Calculated properties

| crystal | system | functional | remark | result |
|---|---|---|---|---|
| substrate-free HfO₂ film with a thickness of 8 cation layers, cut parallel to the (101) plane of the polar Pca21 crystal | c-axis polarization, 3 HF added to each side of the slab, in-plane cell area 36 Å² | one-shot HSE06 on r²SCAN+rVV10 orbitals and geometries | not checked against measurements; it may have no barrier to the lower form; sensitive to the arrangement of H; only metastable; the k-mesh can miss a band edge | electron affinity (from the bulk band edge, polarization's positive face) 1.14 eV; electron affinity (from the bulk band edge, polarization's negative face) 3.20 eV |
| substrate-free ZrO₂ film with a thickness of 7 cation layers, cut parallel to the (011) plane of the polar Pca21 crystal | polar axis ∥ c, adsorbate-free | r²SCAN+rVV10 | not checked against measurements; it may have no barrier to the lower form; only metastable; the k-mesh can miss a band edge | electron affinity (from the bulk band edge, polarization's positive face) 1.04 eV; electron affinity (from the bulk band edge, polarization's negative face) 2.67 eV |
| free-standing Hf₀.₅Zr₀.₅O₂ slab (parent phase: antipolar orthorhombic Pbca, orientation: (100), cation layers: 4) | indexed with a = 10.0 Å, b = 5.2 Å, c = 5.1 Å, alternating Hf/Zr layers, no adsorbates | HSE06 on r²SCAN+rVV10 geometries | not checked against measurements; the k-mesh can miss a band edge | electron affinity (from the bulk band edge, mean of both faces) 2.97 eV |